CdS (F-43m), coherent twin boundary on (111), a rotation twin
functional: PBEsol on r²SCAN geometries
remark: not checked against measurements
fault energy: -3.5 mJ/m²

tetragonal titanium monoaluminide (#123), (111) CTB, 3% out-of-plane tensile strain, with work against the resulting constant stress counted in the energy
functional: PBEsol on r²SCAN geometries
remark: not checked against measurements
fault energy: 78.2 mJ/m²

hexagonal zirconium (#194), (10-11) CTB
functional: LDA on r²SCAN geometries
remark: not checked against measurements
fault energy: 92.8 mJ/m²

AlAs (F-43m), coherent twin boundary on (111), a rotation twin, under 2% compressive biaxial strain in the plane
functional: LDA on r²SCAN geometries
remark: not checked against measurements
fault energy: 2.3 mJ/m²

InP (F-43m), coherent twin boundary on (111), a rotation twin, with 2×10²⁰ free holes per cm³
functional: HSE06 on r²SCAN geometries
remark: not checked against measurements; the cell has little or no gap
fault energy: 8.0 mJ/m²

BAs (F-43m), inclusion of four hexagonally stacked layers on (111), both faces together
functional: HSE06 on r²SCAN geometries
remark: not checked against measurements
fault energy: 129 mJ/m²

cubic trinickel silicide (#221), (111) CTB
functional: PBEsol on r²SCAN geometries
remark: not checked against measurements
fault energy: 238 mJ/m²

intrinsic (111) stacking fault in compositionally disordered zinc-blende InP0.75As0.25, before any segregation
functional: HSE06 on r²SCAN geometries
remark: the same calculation in r2SCAN missed its lab check
fault energy: 18.5 mJ/m²